First-principles data

Task: estimate the HSE result for near-interfacial H_i defect in an a-Al₂O₃/a-InGaZn₄O₇ stack (1.1 Å inside a-Al₂O₃ from interface 1, coordinated by 1 O (q = +1) or by 1 Ga and 1 Zn (q = -1)) (remark: one site in one model; shallow levels aren't counted).
Answer: stable charge q between the valence and conduction band edges of a-InGaZn₄O₇ 1 e